Simulation summary

crystal & system & method & remark & result \\
\hline
reaction Rh(CH2CHCHCH2)(Cp)* + O* → Rh(Cp)* + CH2CHCH(CH2)O* on Rh(100) & - & harmonic transition-state theory on r2SCAN+rVV10//rev-vdW-DF2 & the same calculation in rev-vdW-DF2 missed its lab check on barriers; an adsorbate's ring lies on the surface, and has nearly left its metal; the saddle is only one stage's, and another may be higher; a lower path, on which other bonds change too, may exist; DFT didn't follow the whole path & log10 k$_{fwd}$ (s⁻¹ per site, unit coverages) at 200 °C -17.7; log10 k$_{fwd}$ (s⁻¹ per site, unit coverages) at 300 °C -12.7; log10 k$_{fwd}$ (s⁻¹ per site, unit coverages) at 400 °C -9.1 \\
reaction Al(Me-amd)(C2H5)2* → Al(Me-amd)(C2H5)* + C2H5* on Al-terminated NiAl(100) & Me-amd: N,N'-dimethylacetamidinate & harmonic transition-state theory on rev-vdW-DF2 & this method missed its lab check on barriers; a bond is so stretched that an adsorbate may be little more than its pieces & lg(k$_{fwd}$/s⁻¹) at 200 °C 7.5; lg(k$_{fwd}$/s⁻¹) at 300 °C 8.5; lg(k$_{fwd}$/s⁻¹) at 400 °C 9.1 \\
formation of COOH* and H* from HCOOH* on the Ru(0001) slab with Cp preadsorbed at a surface density of 1.3 nm⁻² & simulation cell of 1.59 nm² in the surface plane & harmonic transition-state theory on r2SCAN+rVV10//rev-vdW-DF2 & the same calculation in rev-vdW-DF2 missed its lab check on clean surfaces' barriers & lg(k$_{fwd}$/s⁻¹) at 200 °C 12.3; lg(k$_{fwd}$/s⁻¹) at 300 °C 12.3; lg(k$_{fwd}$/s⁻¹) at 400 °C 12.4; log10 k$_{b}$ (s⁻¹ per site, unit coverages) at 300 °C 3.7 \\
elementary step N$_{2}$H$_{4}$* → 2 NH$_{2}$* over Mo(321) in the presence of 1.8 coadsorbed acac ligands per nm² & 1.67 nm² cell, acac: acetylacetonate & harmonic transition-state theory on r2SCAN+rVV10//rev-vdW-DF2 & the same calculation in rev-vdW-DF2 missed its lab check on clean surfaces' barriers; the layer has a lower arrangement that the search missed & lg(k$_{fwd}$/s⁻¹) at 200 °C 12.3; lg(k$_{fwd}$/s⁻¹) at 300 °C 12.5; lg(k$_{fwd}$/s⁻¹) at 400 °C 12.7; log10 k$_{b}$ (s⁻¹ per site, unit coverages) at 300 °C -21.5 \\
CH$_{3}$OH* → CH$_{3}$* + OH* on Ir(111) precovered with 7.8 Cl atoms/nm² & simulation cell of 1.03 nm² in the surface plane & harmonic transition-state theory on rev-vdW-DF2 & this method missed its lab check on clean surfaces' barriers; the layer rearranges into a higher form than its reference, and a lower one may exist; the search may have missed a lower arrangement of the layer; a lower path, on which other bonds change too, may exist & lg(k$_{fwd}$/s⁻¹) at 200 °C -14.2; lg(k$_{fwd}$/s⁻¹) at 300 °C -9.4; lg(k$_{fwd}$/s⁻¹) at 400 °C -6.1; log10 k$_{b}$ (s⁻¹ per site, unit coverages) at 300 °C -4.6 \\
CH$_{3}$C(CH)OH* dissociation to CH$_{3}$C(CH)O* + H* on the CoSi$_{2}$(110) surface exposing both Co and Si & - & harmonic transition-state theory on optB88-vdW//rev-vdW-DF2 & the same calculation in rev-vdW-DF2 missed its lab check on barriers & lg(k$_{fwd}$/s⁻¹) at 200 °C 10.8; lg(k$_{fwd}$/s⁻¹) at 300 °C 11.2; lg(k$_{fwd}$/s⁻¹) at 400 °C 11.6; log10 k$_{b}$ (s⁻¹ per site, unit coverages) at 300 °C 5.0 \\